DFT results

SnS-type Janus monolayer Si2SeTe having Si–Se atoms on the top face and Si–Te atoms on the bottom face, after relaxation of an initially polar structure | LDA (remark: not checked against measurements; rough, as the gap is nearly or fully closed; another form is lower than the polar one) | thickness between its outer atomic planes: 2.72 Å | polar displacement of the metals along the armchair axis: 0.277 Å | electrostatic potential step (vacuum above minus below): -0.164 V